Calculated properties

Calculations on initially clean amorphous InGaZnO4 with 7.7 O atoms per nm² each replaced by 2 Cl (A = 1.16 nm² per surface cell) with r2SCAN+rVV10 (remark: a rebuilt layer, which a real surface needn't reach; one patch of a glass that a learned potential made) yield a mean net atomic charge (Bader) before modification, surface In that gains 1 added Cl neighbors of 1.93 e, a Q_Bader (mean, after modification) of surface In bonded to 1 added Cl of 1.89 e, a mean In–O back-bond length before modification, for back bonds that stay intact, surface In bonded to 1 of the added Cl of 2.140 Å and a mean d(In–O) of intact back bonds, post-modification, surface In with 1 added Cl of 2.148 Å.
With PBE0-D3(BJ) on r2SCAN+rVV10 geometries, we obtain for one Xe atom in low-density amorphous SiO2 (in the ring of 10 Si and 10 O forming one cell's limiting constriction, whose centre lies 2.88 Å from the nearest atom of the undistorted network, shortest contact 3.08 Å for Xe···O) (remark: not checked against measurements; the glass is a bond-switching model; the top is approximate, as no saddle converged) an energy barrier for permeation from the gas phase to the highest saddle point on the most favourable path through the glass of 0.17 eV and a bottleneck energy of the easiest diffusion path through the glass, relative to the most stable site of 0.60 eV.